First-principles data

At the DFT (PBEsol) level, a neutral C vacancy (next to 6 Nb) in TiNbGaC (space group P-3m1) (32-atom cell, from the pure elements) shows a defect formation enthalpy ΔHf of 2.97 eV.

At the hybrid DFT (HSE06) level, the (110) surface plane of LiMgPtSb (lithium magnesium platinum antimonide) (space group F-43m) (4.6 Å film) (remark: doubtful: it includes the strain energy of another functional's geometry) shows a surface energy σ of 0.68 J m⁻².

At the PET-OMat-S (machine-learned potential) level, the (110) surface of TiPt2CuAl2 (space group P2/m) (11.3 Å film) shows a surface energy σ of 0.65 J m⁻².

According to DFT (PBEsol), TiNbMo4Ru2 (space group R-3m) has a c33 of 380.2 GPa, a c44 of 97.58 GPa, a Poisson's ratio (Hill) of 0.334, a longitudinal sound speed in the polycrystalline material of 6.163 km/s, a polycrystalline shear wave velocity of 3.074 km/s and a Debye temperature ΘD from the average sound velocity of 415.9 K.

At the DFT (r2SCAN) level, the (010) surface plane of FePdSb4 (iron palladium antimonide) (space group P2_1/c) (6.4 Å film) (remark: doubtful: the cells may differ in a second way, such as a distortion that only some of them made, so their differences needn't come from the stated change) shows an E_vac − EF of 4.56 eV.

At the PET-OMat-S (machine-learned potential) level, the (0001) surface of Ti3In2 (space group R-3m) (14.6 Å film) shows a surface energy σ of 1.65 J m⁻².

At the DFT (PBEsol) level, the intermetallic In8Sn(001) surface (space group I4/mmm) (10.0 Å film) (remark: doubtful) shows a DOS within ~0.2 eV of EF of 0.412 states/eV per atom.

At the vdW-DF3-opt1 level, Nb2Hf2SeS3Te4 (space group P1) (remark: doubtful: the average over energy may be far from the value at the Fermi level itself, and can even change the other way) shows a DOS within ~0.4 eV of EF of 0.492 states/eV per atom.